Simulation summary

With PBEsol, we obtain for W7Cu in C2/m (on the lattice of W7Ag) a density of states within about 0.2 eV of the Fermi level of 0.504 states/eV per atom.
With PBEsol+SOC, we obtain for Ag2Te2Se in C2/m, no. 12 ([100]–[010] shear strain: +2.4%) a density of states within about 0.2 eV of the Fermi level of 0.524 states/eV per atom.
With PBEsol, we obtain for TiGeSi in Fdd2, no. 43 a density of states within about 0.2 eV of the Fermi level of 0.363 states/eV per atom, a Drude plasma energy (mean over directions) of 4.992 eV and a resistivity times mean free path, ρλ (mean over directions) of 13.12 10⁻¹⁶ Ω m².
With HSE06, we obtain for AlPt2Ga in I4/mmm a density of states within about 0.2 eV of the Fermi level of 0.293 states/eV per atom and a mean Fermi velocity of 11.54 10⁵ m/s.